DFT results

Mg$_{2}$Pb$_{3}$Se$_{3}$Te$_{3}$Zn (P31m) by r2SCAN → formation energy from the elements -0.76 eV/atom
Hg6S2Te3Se (P1) by HSE06 → formation energy from the elements -0.24 eV/atom
Nb$_{5}$Ru (P4/mmm) by HSE06 → formation energy from the elements -0.19 eV/atom
Ba$_{2}$ClN$_{2}$ (C2/c) by r2SCAN+D3(BJ)-ATM → formation energy from the elements -1.50 eV/atom
AlCaGaLaSi$_{2}$ (C2/m) by PET-OMAD-S (machine-learned potential) → formation energy from the elements -0.54 eV/atom
Al$_{2}$AsBi$_{3}$In$_{2}$ (P-4m2) by PET-OMAD-S (machine-learned potential) → formation energy from the elements 0.01 eV/atom
Fe2P-type GePt$_{2}$ by AM05 (remark: doubtful: it includes the strain energy of another functional's geometry) → formation energy from the elements -0.33 eV/atom
PdPtSi$_{2}$Ti$_{2}$ (Pmn2$_{1}$) by MACE-MPA-0 (machine-learned potential) → formation energy from the elements -0.94 eV/atom